Computed values

## HfTiAuCu (P4mm)
GGA-PBEsol results
resistivity times mean free path, ρλ (mean over directions): 12.14 10⁻¹⁶ Ω m²
resistivity times mean free path, ρλ (in the basal plane): 10.66 10⁻¹⁶ Ω m²
resistivity times mean free path, ρλ (along c): 16.84 10⁻¹⁶ Ω m²
Poisson's ratio (Hill average): 0.304
longitudinal speed of sound in a polycrystal: 4.431 km/s
transverse speed of sound in a polycrystal: 2.353 km/s

## CuHg2AlSe4 (I-42m)
r²SCAN+SOC results
computed band gap: 0.16 eV

## TaCuGeSi (P4/nmm), at the lattice parameters of HfCuGeSi
r²SCAN+SOC results
computed band gap: 0.00 eV

## NbRuGe (P-6m2)
GGA-PBEsol results
remark: without LO-TO splitting
highest zone-center phonon: 274 cm-1

## SnGeSiO6 (P312)
HSE06 results
computed smallest direct gap: 4.369 eV
shear modulus (Hill average): 145.9 GPa
Young's modulus (Hill average): 367.0 GPa
elastic constant C11: 481.3 GPa
elastic constant C12: 177.1 GPa
elastic constant C13: 150.3 GPa

## Na3InCl6 (R-3)
r²SCAN results
mean electronic relative permittivity: 2.637
long-wavelength refractive index (mean over directions): 1.624
birefringence (extraordinary less ordinary index): 0.037

## wurtzite CdSe (P6_3mc), ε = +1.5% along [11-20], all other strain components zero
r²SCAN results
remark: doubtful
mean electronic relative permittivity: 6.432
long-wavelength refractive index (mean over directions): 2.536
experiment: unstrained CdSe (P63mc): electronic permittivity = 5.8 (from reflectivity near 600 cm-1, infrared reflection), refractive index = 2.65 (at 589 nm)

## Sr2AuP (R3m)
GGA-PBEsol results
computed band gap: 0.34 eV

## Ta2HfSi3C6 (P3m1)
r²SCAN-L results
formation energy: -0.06 eV/atom

## Ba3Y2S6 (I4/mmm)
GGA-PBEsol results
remark: without LO-TO splitting
highest zone-center phonon: 372 cm-1

## AuAl (P4/nmm)
HSE06 results
volume: 16.6 Å³/atom

## TiAlC2 (P-6m2)
GGA-PBEsol results
resistivity from phonons at 300 K (in the basal plane): 69.82 μΩ cm
resistivity from phonons at 300 K (along c): 21.89 μΩ cm
electron-phonon coupling constant λ: 0.929
electrons' mean free path at 300 K: 2.380 nm

## GeGa2O4 (Ama2)
GFN1-xTB (tight binding) results
bulk modulus: 55 GPa

## WGeSi (I4mm)
HISS results
density of states within about 0.2 eV of the Fermi level: 0.051 states/eV per atom
shear modulus (Hill average): 207.5 GPa
Young's modulus (Hill average): 480.2 GPa
Poisson's ratio (Hill average): 0.157
longitudinal speed of sound in a polycrystal: 6.719 km/s
transverse speed of sound in a polycrystal: 4.285 km/s

## Tl2SBr3Cl3 (Fmm2)
r²SCAN results
remark: doubtful: the cell and its end members may not have kept one structure
energy of mixing from Tl2SCl6 and Tl2SBr6 in the Fm-3m structure: 3.375 meV/atom

## TeOF2 (Pca2_1)
rVV10 results
remark: without LO-TO splitting
highest zone-center phonon: 690 cm-1